First-principles data

GGA-PBEsol gives Ho-substituted Pbca ZrO$_{2}$ (antipolar orthorhombic), Ho/(all cations) = 18.8%, compensating O vacancy site fraction = 4.69% (stress-free, Zr$_{26}$Ho$_{6}$O$_{61}$ SQS supercell, one configuration) (remark: not checked against measurements; the antipolar phase is strongly distorted; a more distorted form of the stress-free antipolar phase is lower) a shortest edge of the pseudocubic cell of 5.089 Å, a middle edge of the pseudocubic cell of 5.146 Å and a longest edge of the pseudocubic cell of 5.242 Å. GGA-PBEsol gives the band of the bend of SiH bonded to three Si (8 modes per cell) on fully passivated Si(100)-2×1 with one NH$_{2}$ on each dimer atom along one side of the row and one H on each along the other (slab model with a cell area of 1.2 nm²) (remark: not checked against measurements) an infrared intensity (per cell, field normal to the surface) of 1.0 km/mol. r²SCAN gives the point defect W$_\text{i}$ in monoclinic HfO$_{2}$ (defect charge of 0) (remark: the ground state's spin is unsure) a Bader charge of Hf (one atom 3.0 Å from the defect's centre) of 2.53 e, a Bader charge of O (one atom 3.0 Å from the defect's centre) of -1.35 e, a Bader charge of Hf (one atom 3.2 Å from the defect's centre) of 2.63 e, a Bader charge of Hf (one atom 3.3 Å from the defect's centre) of 2.65 e and a Bader charge of O (one atom 3.3 Å from the defect's centre) of -1.35 e. optB88-vdW//rev-vdW-DF2 gives the reaction Rh(acac)(cod)* → Rh(cyclo[CH2CH2CHCHCH2CHCHCH])(acac)* + H* on Rh(111) precovered with 5.7 NH per nm² (1.57 nm² cell, acac: acetylacetonate, cod: 1,5-cyclooctadiene) (remark: the same calculation in rev-vdW-DF2 missed its lab check on clean surfaces' barriers; any barrier to entering the layer is left out) an energy of the transition state relative to the gas-phase reactant of 0.35 eV.